Simulation summary

| Crystal | Symmetry | Theory | DOS near E_F (about ±0.4 eV) [states/eV per atom] |
|---|---|---|---|
| Nb2CN | Cmc21 | optPBE-vdW | 0.535 |